## BaCaGaF7 (#13)
DFT-r2SCAN results
minimum gallium–fluorine bond distance d_min: 1.84 Å
minimum calcium–fluorine bond distance d_min: 2.23 Å
minimum barium–fluorine bond distance d_min: 2.58 Å

## ScMoO4 (#60)
r2SCAN+U results
minimum molybdenum–oxygen bond distance d_min: 1.90 Å
minimum scandium–oxygen bond distance d_min: 2.11 Å

## La2Sb (I4/mmm)
r2SCAN+rVV10 results
La–La nearest-neighbor distance: 3.25 Å
minimum lanthanum–antimony bond distance d_min: 3.36 Å

## RhSbSe4 (#12)
r2SCAN+rVV10 results
minimum rhodium–selenium bond distance d_min: 2.49 Å
minimum antimony–selenium bond distance d_min: 2.64 Å

## Pb3Zr2TiO9 (#156)
DFT-r2SCAN results
minimum titanium–oxygen bond distance d_min: 1.89 Å
minimum zirconium–oxygen bond distance d_min: 2.01 Å
minimum lead–oxygen bond distance d_min: 2.41 Å

## Ba2RuO5 (#107)
DFT-r2SCAN results
minimum ruthenium–oxygen bond distance d_min: 1.69 Å
minimum barium–oxygen bond distance d_min: 2.74 Å

## Zn3BeS4 (#160)
DFT-r2SCAN results
minimum beryllium–sulfur bond distance d_min: 2.09 Å
minimum zinc–sulfur bond distance d_min: 2.31 Å

## Nd2MgIrO6 (P21/c)
DFT-r2SCAN results
minimum iridium–oxygen bond distance d_min: 1.99 Å
minimum magnesium–oxygen bond distance d_min: 2.04 Å
minimum neodymium–oxygen bond distance d_min: 2.37 Å

## Tl3SbS3 (#160)
r2SCAN+rVV10 results
minimum antimony–sulfur bond distance d_min: 2.44 Å
minimum thallium–sulfur bond distance d_min: 3.02 Å

## RbZn4As3 (#123)
DFT-r2SCAN results
minimum zinc–arsenic bond distance d_min: 2.49 Å
minimum rubidium–arsenic bond distance d_min: 3.67 Å

## CsAuF6 (#148)
DFT-r2SCAN results
minimum gold–fluorine bond distance d_min: 1.91 Å
minimum cesium–fluorine bond distance d_min: 3.11 Å

## TiRh3 (#221)
DFT-r2SCAN results
minimum titanium–rhodium bond distance d_min: 2.70 Å